compound & space group & system & method & magnetic-ion contribution to the states at the poorer edge of the DMFT gap (0 if there is no gap or a wide band sets it) [%] \\
\hline
intermetallic ScMoCrMn3 & P6_3mc, no. 186 & u: 6.0, double counting: fixed, bands: r2scan, kelvin: 600 & r2SCAN+DMFT at 600 K with U = 6 eV and a fixed double counting & 0.00 \\
titanium manganese germanide Ti2MnGe & F-43m, no. 216 & double counting: fixed, bands: pbesol, kelvin: 600 & PBEsol+DMFT at 600 K with a fixed double counting & 0.00 \\
sodium ruthenium oxide Na4RuO4 & I4/m, no. 87 & u: 4.5, j: 0.4, double counting: following, bands: pbesol, kelvin: 600 & PBEsol+DMFT at 600 K with U = 4.5 eV and J = 0.4 eV & 0.00 \\
lutetium cobalt carbide LuCoC & P4/nmm, no. 129 & - & PBEsol+DMFT at 600 K with a fixed double counting & 0.00 \\